Calculated properties

Task: estimate the r2SCAN+rVV10 result for TaCu2LiTe4 (#111).
Answer: volume 28.0 A^3/atom

Task: estimate the r2SCAN+rVV10 result for Rb2Te2 (#55).
Answer: ρ 4.58 g/cm³, signed distance to the hull of all other phases (positive above) -26 meV/atom and atomization energy per atom 2.70 eV/atom